Simulation summary

HSE06 hybrid DFT predicts that In7Te10 (space group R32) has a theoretical E_g (direct) of 1.777 eV. HSE06 hybrid DFT gives CsRbPtC2 (space group P3m1, no. 156) an effective mass of electrons of 0.40 m_e. DFT (PBEsol) gives TiTaCo4Ni2 (space group Pmm2) (on the lattice of TiTaCo4Pt2) a total magnetic moment per atom of 0.3 μB/atom. MACE-MPA-0 (machine-learned potential) gives CaSO (space group Imm2, no. 44) (remark: doubtful: it relaxed to a cell whose proportions differ from the given one's by over 8%) an average volume per atom of 19 Å3/atom. r²SCAN+D3(BJ) gives C4H6N2O4 (space group P-1, no. 2) (external pressure of 3 GPa) (remark: doubtful) a harmonic mean of the directional hole effective masses of 2.992 m_e. r2SCAN meta-GGA gives Sr5B3O9F (space group Cm, no. 8) (at the lattice parameters of Ca5B3O9F) a harmonic mean of the directional hole effective masses of 3.143 m_e. r2SCAN meta-GGA predicts that Mn5Pd (space group Pmmm, no. 47) has an average volume per atom of 11 Å3/atom. DFT (PBEsol) predicts that LaScPd2InGa (space group Cm) (remark: doubtful: the average over energy may be far from the value at the Fermi level itself, and can even change the other way) has an electronic DOS in a window of about ±0.4 eV centered on the Fermi energy of 0.686 states/eV per atom. r2SCAN meta-GGA predicts that Nb2AlGa (space group C2/c, no. 15) has an average volume per atom of 17 Å3/atom. PET-OMAD-S (machine-learned potential) gives Cu6Si (space group R-3m, no. 166) an average volume per atom of 11 Å3/atom. HLE16 gives CaMg2S3 (space group C2/m, no. 12) (remark: doubtful) an effective mass of electrons of 0.66 m_e. r²SCAN+D3(BJ) gives TiPt2S5Se (space group Cm, no. 8) (uniaxial strain ε = -0.75% along [100]) a longest Ti–neighbour distance in the first coordination sphere of 2.608 Å and an average lateral strain of 0.136 %. r2SCAN meta-GGA predicts that Ir6Cu3AlIn2 (space group C2/m) (remark: without LO-TO splitting) has a highest optical phonon frequency at Γ of 341 cm^-1. MACE-MPA-0 (machine-learned potential) gives K2Mg2SbBi (space group Pmma, no. 51) an average volume per atom of 34 Å3/atom. r2SCAN meta-GGA gives AgZn5 (space group Cmmm, no. 65) (-2.4% (001) biaxial strain) (remark: doubtful) a strain-induced change in total energy of 7.501 meV per atom. PET-MAD-S 1.6 (machine-learned potential) predicts that RhAl2Cu2 (space group P4/m, no. 83) (-0.5% (001) biaxial strain) (remark: doubtful: it relaxed to a cell whose proportions differ from the given one's by over 8%) has a strain-induced change in total energy of 0.225 meV per atom and a ⟨σ_∥⟩ (tension positive) of -0.546 GPa. r2SCAN meta-GGA predicts that In2Ga3Al2P7 (space group R3m, no. 160) (uniaxial strain ε = +1.5% along [1-100]) has an average volume per atom of 22 Å3/atom. HSE06 hybrid DFT gives Ag2SnS2Te (space group Imm2, no. 44) an a-axis lattice constant of 4.308 Å, a lattice parameter b of 12.48 Å, a c-axis length of 6.157 Å, a density of 5.279 g/cm^3 and an average nearest-neighbor distance ⟨d_NN⟩ of 2.512 Å. r2SCAN meta-GGA gives Fe3N2 (space group I4/mmm, no. 139) (ferromagnetic (100) planes stacked antiferromagnetically) a density of 6.584 g/cm^3 and an average nearest-neighbor distance ⟨d_NN⟩ of 1.937 Å. MACE-MPA-0 (machine-learned potential) gives BaSnZrTiO6 (space group P4mm, no. 99) (-2.25% (001) biaxial strain) an average volume per atom of 15 Å3/atom. r2SCAN meta-GGA predicts that Si3GeC6 (space group Cm) (+2.4% uniaxial strain along [100], other dimensions held) has a photon energy at which the absorption coefficient reaches 10 μm⁻¹ of 3.776 eV, a power reflection coefficient at 589 nm of 23.77 %, a real refractive index (589 nm) of 2.903, an imaginary refractive index (589 nm) of 0.022, a real refractive index (193 nm) of 3.707 and an imaginary refractive index (193 nm) of 1.743. AM05+U gives CsTmO2 (space group R-3m, no. 166) (at the lattice parameters of RbTmO2) a total magnetic moment per atom of 0.5 μB/atom. r2SCAN meta-GGA gives La12NiAuIn4 (space group P-62m) a formation enthalpy of -0.4 eV per atom. PET-OMAD-S (machine-learned potential) gives Mg4IrPtAl2 (space group P-6m2, no. 187) a lowest optical phonon frequency at Γ (imaginary shown as negative) of 72.15 cm^-1.